Simulation summary

We ran r²SCAN+rVV10 on (111)-oriented polar orthorhombic ZrO2 (space group Pca2_1) between short-circuited (0001)-oriented ruthenium electrodes (6 cation planes thick, hcp Ru strained to fit the film, abrupt single-domain model, polarization counted from cubic fluorite, with 1/2 O added for each outermost cation at its top interface, polarized toward the top interface, planes counted from the interface that the polarization points away from) (remark: not checked against measurements) and found that its out-of-plane polar cation–anion displacement in cation layer 1 is 0.18 Å, its out-of-plane polar cation–anion displacement in cation layer 2 is 0.21 Å, its out-of-plane polar cation–anion displacement in cation layer 3 is 0.20 Å, its out-of-plane polar cation–anion displacement in cation layer 4 is 0.20 Å, its out-of-plane polar cation–anion displacement in cation layer 5 is 0.20 Å and its out-of-plane polar cation–anion displacement in cation layer 6 is 0.20 Å.